Calculated properties

crystal; symmetry; system; method; theoretical smallest direct gap [eV]
Al3NAs2; I-4m2; (100) surface plane, 7.5 Å film; revTPSS; 0.576